{"formula": "AlNi", "sg": "Pm-3m", "case": "W impurity, chemical-potential range limited by precipitation of the pure elements or by vacancies forming spontaneously, without other compounds as competing phases", "xc": "PBEsol on r²SCAN geometries", "remark": "the same calculation in r2SCAN missed its lab check", "equilibrium Ea for Al-vacancy-assisted diffusion from the ground-state site, Ni-rich [eV]": 3.20, "equilibrium activation energy for diffusion by the Al vacancy mechanism, relative to its most stable site (Al-rich limit) [eV]": 4.86}